DFT results

ScCuSrF$_{6}$ in P321 by r²SCAN -> magnetic moment per atom 0.00 Bohr magnetons per atom
Ta3BC2 in Pmmn by r²SCAN -> magnetic moment per atom 0.00 Bohr magnetons per atom
RhCo$_{3}$Fe$_{3}$Mn in P4/mbm by r²SCAN -> magnetic moment per atom 2.36 Bohr magnetons per atom
Ca3ScAlSb4 in R3c by r²SCAN+rVV10 -> magnetic moment per atom 0.00 Bohr magnetons per atom
Li5BiO in P4/nmm by r²SCAN -> magnetic moment per atom 0.00 Bohr magnetons per atom
IrRuO$_{3}$ in P2/m by r²SCAN -> magnetic moment per atom 0.01 Bohr magnetons per atom
Pt3P4 in Cc by r²SCAN+rVV10 -> magnetic moment per atom 0.00 Bohr magnetons per atom
IrAl$_{2}$O$_{5}$ in P$\bar{1}$ by r²SCAN -> magnetic moment per atom 0.00 Bohr magnetons per atom
Ir2WTe6 in P21/m by r²SCAN+rVV10 -> magnetic moment per atom 0.00 Bohr magnetons per atom
Ga$_{2}$ZnSiS$_{6}$ in Fdd2 by r²SCAN+rVV10 -> magnetic moment per atom 0.00 Bohr magnetons per atom
ZrZnTe$_{3}$ in P6$_{3}$/mmc by r²SCAN+rVV10 -> magnetic moment per atom 0.00 Bohr magnetons per atom
ZnTi2Te4 in C2/m by r²SCAN -> magnetic moment per atom 0.29 Bohr magnetons per atom